Task: estimate the B2GP-PLYP-D3(BJ)//ωB97X-D3(BJ) result for the SiH⁻ + I dissociation channel of electron attachment to an isolated SiHI molecule (remark: not checked against measurements).
Answer: minimum energy thermochemically required for the reaction at 0 K 1.84 eV

Task: estimate the r²SCAN result for the O–O complex (O_i–O_i) in β-Si3N4 (charge -2, C1 symmetry, atom: the defect's O with the longer distance to its nearest Si, with 3 Si as neighbours) (remark: the defect has a further local mode, which wasn't calculated).
Answer: largest eigenvalue of the on-site force-constant matrix (all other atoms held fixed) 51.0 eV/Å², middle eigenvalue of the on-site force-constant matrix with all other atoms held fixed 19.6 eV/Å² and smallest eigenvalue of the on-site force-constant matrix with all other atoms held fixed 14.2 eV/Å²

Q: What does LAK + Landauer transport give for asymmetric coincidence-site-lattice GB in bcc W, Σ = 75, 52.2°, (3 -4 0)/(2 -11 10), with C interstitial (site ranked 3 of 135 from the most stable by a learned potential, 0.66 solute atoms per nm²) (remark: the same calculation in r2SCAN missed its lab check on pure metals' clean boundaries)?
A: The change in specific resistance relative to the clean grain boundary is -0.046 fΩ m², the resistance–area product (RA) is 1.96 fΩ m², the mean reflection coefficient for electrons arriving from the (3 -4 0) grain is 58.2 %, the mean reflection coefficient for electrons arriving from the (2 -11 10) grain is 58.0 % and the Landauer–Büttiker conductance per unit area is 0.2967 ×10¹⁵ S/m².

Task: estimate the r²SCAN result for the Al–Si complex (Al_Ga–Si_Ga) in InGaZnO4 (indium gallium zinc oxide) [P2/m, No. 10] (Ga and Zn ordered in rows, charge +1, C1 but nearly Cs symmetry, atom: the defect's Al, with 4 O as neighbours).
Answer: largest eigenvalue of the on-site force-constant matrix (all other atoms held fixed) 30.3 eV/Å², middle eigenvalue of the on-site force-constant matrix with all other atoms held fixed 25.5 eV/Å² and smallest eigenvalue of the on-site force-constant matrix with all other atoms held fixed 17.9 eV/Å²